DFT results

Compound; Space group; Case; Theory; Calculated direct gap Eg,dir [eV]
Mg3SSe2; P3m1; -0.5% uniaxial strain along [11-20]; PBE0@PBE; 4.193